First-principles data

Q: What does MACE-MPA-0 (machine-learned potential) give for Co3 Pt1 [I4/mmm]?
A: The lowest optical-branch frequency at the BZ center (negative for an imaginary mode) is 94.30 cm-1.

Task: estimate the MACE-MPA-0 (machine-learned potential) result for As2 Ni5 Sn1 [Immm].
Answer: lowest optical-branch frequency at the BZ center (negative for an imaginary mode) 64.61 cm-1

Task: estimate the MACE-MPA-0 (machine-learned potential) result for MnAl2TiO6 [R3] (remark: not the ground state).
Answer: lowest optical-branch frequency at the BZ center (negative for an imaginary mode) 165.4 cm-1

Task: estimate the SevenNet-l3i5 (machine-learned potential) result for Co1 In1 Ni2 [I-4m2] (remark: doubtful: it relaxed to a cell whose proportions differ from the given one's by over 8%).
Answer: lowest optical-branch frequency at the BZ center (negative for an imaginary mode) 116.5 cm-1

Task: estimate the PET-OMAD-S (machine-learned potential) result for Ga1 N4 Sc1 Y2 [Cmmm].
Answer: lowest optical-branch frequency at the BZ center (negative for an imaginary mode) -102.5 cm-1

Q: What does PET-OMat-S (machine-learned potential) give for Co3Cu3C2 [R32]?
A: The lowest optical-branch frequency at the BZ center (negative for an imaginary mode) is 128.1 cm-1.

Task: estimate the PET-OMat-S+D3(BJ) (machine-learned potential) result for C8H18N2O4 [C2/m] (at 4.5 GPa).
Answer: lowest optical-branch frequency at the BZ center (negative for an imaginary mode) -47.60 cm-1

Q: What does EAM (force field) give for Cu1 Pd1 Ti4 [I422]?
A: The lowest optical-branch frequency at the BZ center (negative for an imaginary mode) is 63.17 cm-1.

Task: estimate the DFT-PBEsol result for Co1 Te1 Y3 [P2_1/m].
Answer: lowest optical-branch frequency at the BZ center (negative for an imaginary mode) 64.83 cm-1

Task: estimate the DFT-PBEsol result for Hf1 Mg1 O6 Sc2 [R3].
Answer: lowest optical-branch frequency at the BZ center (negative for an imaginary mode) 174.3 cm-1, mean electronic dielectric constant ε_∞ 4.404, polarization-averaged long-wavelength refractive index 2.099 and refractive index difference n_e − n_o -0.069

Task: estimate the DFT-r2SCAN result for Co3Al2B2 [Cmmm].
Answer: lowest optical-branch frequency at the BZ center (negative for an imaginary mode) 125.4 cm-1

Task: estimate the MACE-MPA-0 (machine-learned potential) result for Co3 Ge4 Ni4 Pd1 [P3m1].
Answer: lowest optical-branch frequency at the BZ center (negative for an imaginary mode) 26.04 cm-1